Al2PtLaGe (I4mm, no. 107) by r2SCAN -> zz component of the La electric-field-gradient tensor in its principal axis system 4.97 ×10²¹ V/m², La quadrupolar asymmetry parameter η_Q 0.00, magnitude of e²qQ/h at the La site 24.8 MHz, highest zero-field quadrupole resonance frequency of the La nuclei 5.31 MHz, zz component of the Al electric-field-gradient tensor in its principal axis system 3.53 ×10²¹ V/m², Al quadrupolar asymmetry parameter η_Q 0.60
Au2MgSr2 (C2/m, no. 12) by r2SCAN -> zz component of the Mg electric-field-gradient tensor in its principal axis system 0.33 ×10²¹ V/m², Mg quadrupolar asymmetry parameter η_Q 0.29, magnitude of e²qQ/h at the Mg site 1.61 MHz, highest zero-field quadrupole resonance frequency of the Mg nuclei 0.476 MHz
YbClF (P4/nmm) by r2SCAN -> zz component of the Yb electric-field-gradient tensor in its principal axis system 1.39 ×10²¹ V/m², Yb quadrupolar asymmetry parameter η_Q 0.00, zz component of the Cl electric-field-gradient tensor in its principal axis system -2.01 ×10²¹ V/m², Cl quadrupolar asymmetry parameter η_Q 0.00, magnitude of e²qQ/h at the Cl site 3.97 MHz, highest zero-field quadrupole resonance frequency of the Cl nuclei 1.98 MHz
Pd5Sb2Te2 (C2/m, no. 12) by r2SCAN -> zz component of the Sb electric-field-gradient tensor in its principal axis system 6.04 ×10²¹ V/m², Sb quadrupolar asymmetry parameter η_Q 0.40, magnitude of e²qQ/h at the Sb site 79.3 MHz, highest zero-field quadrupole resonance frequency of the Sb nuclei 23.1 MHz, zz component of the Te electric-field-gradient tensor in its principal axis system -11.8 ×10²¹ V/m², Te quadrupolar asymmetry parameter η_Q 0.70
Nb2SrF11 (Ibam, no. 72) by r2SCAN -> zz component of the Sr electric-field-gradient tensor in its principal axis system -1.72 ×10²¹ V/m², Sr quadrupolar asymmetry parameter η_Q 0.42, magnitude of e²qQ/h at the Sr site 12.7 MHz, highest zero-field quadrupole resonance frequency of the Sr nuclei 2.09 MHz, zz component of the Nb electric-field-gradient tensor in its principal axis system -8.54 ×10²¹ V/m², Nb quadrupolar asymmetry parameter η_Q 0.92
Cu2NiSc (I4/mmm, no. 139) by r2SCAN -> zz component of the Sc electric-field-gradient tensor in its principal axis system 0.30 ×10²¹ V/m², Sc quadrupolar asymmetry parameter η_Q 0.00, magnitude of e²qQ/h at the Sc site 1.59 MHz, highest zero-field quadrupole resonance frequency of the Sc nuclei 0.340 MHz, zz component of the Ni electric-field-gradient tensor in its principal axis system -7.79 ×10²¹ V/m², Ni quadrupolar asymmetry parameter η_Q 0.00
AuLaSi2 (Cmcm, no. 63) by r2SCAN -> zz component of the La electric-field-gradient tensor in its principal axis system 3.31 ×10²¹ V/m², La quadrupolar asymmetry parameter η_Q 0.30, magnitude of e²qQ/h at the La site 16.5 MHz, highest zero-field quadrupole resonance frequency of the La nuclei 3.50 MHz
Y2Rh5Ge2Bi (P4/mbm, no. 127) by r2SCAN -> zz component of the Bi electric-field-gradient tensor in its principal axis system 1.89 ×10²¹ V/m², Bi quadrupolar asymmetry parameter η_Q 0.00, magnitude of e²qQ/h at the Bi site 19.2 MHz, highest zero-field quadrupole resonance frequency of the Bi nuclei 3.21 MHz